Calculated properties

According to PET-OMAD-S (machine-learned potential), antiperovskite InLa3O has a longitudinal sound speed in the polycrystalline material of 3.685 km/s, an aggregate shear-wave velocity V_S of 1.839 km/s and a θ_D from the mean sound velocity of 208.2 K. According to PET-OMAD-S (machine-learned potential), trigonal Sb2AlP2As (P-3m1, trigonal) (remark: without LO-TO splitting) has a highest Γ-point phonon frequency of 245 cm^-1. At the PET-OMat-S (machine-learned potential) level, monoclinic zinc metasilicate (ZnSiO3) (C2/m, monoclinic) (remark: without LO-TO splitting) shows a highest Γ-point phonon frequency of 892 cm^-1. According to r2SCAN, hexagonal Ga2FeSi (P6_3/mmc, hexagonal) has a volume of 13.5 Å³ per atom. According to PBEsol, Nb3W (Pm-3n) (+1.12% shear strain between [001] and [110]) has a calculated band gap E_g of 0.00 eV. According to PBEsol, B19 IrMo (Pmma, orthorhombic) (+1% biaxial strain in the (001) plane) (remark: without LO-TO splitting) has a highest Γ-point phonon frequency of 224 cm^-1. At the r2SCAN level, tetragonal Al2NiRh3 (P4/mmm, tetragonal) (remark: doubtful: two programs disagree under PBEsol) shows a length of lattice vector c of 8.831 Å. At the HSE06 level, tetragonal In2WTi5 (I4/mmm, tetragonal) (remark: without LO-TO splitting) shows a highest Γ-point phonon frequency of 268 cm^-1. According to LDA, Cs2KRbTe2 (P-4m2) has a ΔE_mix vs. F-43m CsRbTe and F-43m CsKTe of 0.420 meV/atom. According to MS-PBEl, rhombohedral BiEr2Te (R-3m, rhombohedral) (at 1.5 GPa) has a density of states N(E) averaged over approximately E_F ± 0.2 eV of 3.050 states/eV per atom, an average v_F of 0.586 10⁵ m/s, a spin polarization near the Fermi level of -94.91 % and a maximum site-projected spin moment of 2.561 μ_B. According to PBEsol, monoclinic InNaAg2Br4 (P2/m, monoclinic) (remark: doubtful) has a direction-averaged hole mass m_h (harmonic mean) of 0.413 m₀. According to r2SCAN, tetragonal Cd3BeO4 (I-42m, tetragonal) (on the lattice of BeZn3O4) (remark: without LO-TO splitting) has a highest Γ-point phonon frequency of 1020 cm^-1. According to r2SCAN, MnCo2Ge (Fm-3m) (at 10 GPa) has a density of states N(E) averaged over approximately E_F ± 0.2 eV of 0.291 states/eV per atom, an average v_F of 5.674 10⁵ m/s, a spin polarization near the Fermi level of 88.89 % and a maximum site-projected spin moment of 3.177 μ_B. Experiment gives MnCo2Ge (L21, Fm-3m) at ambient pressure an ordered moment of 3.6 μB (for Mn). According to PET-MAD-S 1.6 (machine-learned potential), orthorhombic CuGe2Bi3 (Imm2, orthorhombic) has a ΔH_f of 0.23 eV atom⁻¹. According to PBEsol, tetragonal Pd2LaMgGe (I-4m2, tetragonal) has a ΔH_f of -0.70 eV atom⁻¹. At the MACE-MPA-0 (machine-learned potential) level, tetragonal Nb2TaSb3 (I4_1md, tetragonal) shows a B_0 of 149 GPa.